Formula & System & Method & Remark & Vacuum-level shift upon adsorption (vs. the adsorbate-free surface) [eV] \\
\hline
hydroxylated α-Al2O3(0001), with 15.3 bridging OH per nm² & intact adsorbed Ta(OEt)5, coverage 0.73 per nm² & r2SCAN on r2SCAN+rVV10 geometries & - & -0.13 \\
hydroxylated wurtzite ZnO(0001) (5.6 bridging OH/nm²) & intact adsorbed EtSH, at a coverage of 0.92/nm² & r2SCAN on r2SCAN+rVV10 geometries & the slab has an unscreened polarization field; at best metastable, as a reacted form is lower; a bond of the surface opens & 0.32 \\
bare β-Si3N4(10-10) & reacted SiMe3Cl (split into C3H9Si (on N) and Cl (on Si)), coverage 0.76 per nm² & r2SCAN on r2SCAN+rVV10 geometries & other products may be lower & -0.32 \\
α-cristobalite SiO$_2$(101) surface with 4.9 Si-CH$_3$ groups per nm² & reacted CF2 (turned into CHF2 (with H from the slab, on C)), at a coverage of 0.61/nm² & r2SCAN on r2SCAN+rVV10 geometries & other products may be lower & 0.38 \\
clean m-HfO$_2$(-111) & intact adsorbed SiF4, at a coverage of 0.76/nm² & r2SCAN on r2SCAN+rVV10 geometries & at best metastable, as a reacted form is lower & 0.63 \\
H/Ge(100)-(2×1) (1 ML, one H per dimer atom) & reacted F2 (split into HF (with H from the slab, with no bond to the surface) and F (on Ge)), at a coverage of 0.78/nm² & r2SCAN on r2SCAN+rVV10 geometries & other products may be lower & 0.26 \\